Calculated properties

Q: What does HSE06 give for Ti on Hf's site in HfSiO4 (I41/amd) (in its lowest form at each charge) (remark: not checked against measurements)?
A: The Ω_rel for q = -2 with E_F at the valence-band maximum is 6.8 Å3 and the Ω_rel for q = -2 with E_F at the conduction-band minimum is -1.1 Å3.

Task: estimate the r2SCAN result for a Ga atom (bonded to 4 O; 2.49 Å from the defect) at interstitial H (charge +1; as a hydroxyl; nearest metals Ga at 2.4 Å, Ga at 2.5 Å, Ga at 2.5 Å, Ga at 2.7 Å and In at 3.2 Å) in In-Ga-Zn oxide (amorphous, 1:3:2 metal atomic ratio) (remark: not checked against measurements; a learned potential made the glass; without the cell's charged background, about 0.2 eV higher per unit of positive charge; with the core hole its sign may differ).
Answer: initial-state Ga 1s core-level binding energy shift relative to the Ga average in the defect-free film 0.09 eV and Ga 1s BE shift (initial state only, same atom, defective minus pristine) 0.16 eV